DFT results

At the DFT-PBE level, Pb2VO2F5 in P-1 shows a ΔHf of -2.41 eV per atom.